Calculated properties

## adsorbate-free Ru (0001) facet, surface Ru atom (bonded to 9 Ru, and to B and Cl of the adsorbate; 0.1 Å above the adsorbate-free surface's top heavy atom; one of 3 alike) beside the adsorbed product of the step BCl3 → BCl2* + Cl*, coverage 0.99 per nm²
RPBE ΔSCF on r2SCAN+rVV10 geometries results
remark: its lab check passed, but had no case like this; the product may have lower forms
Ru 3d5/2 BE (vs. E$_{F}$, one-point calibration to experiment): 279.78 eV
ΔE$_{B}$(Ru 3d5/2) relative to the substrate line: -0.21 eV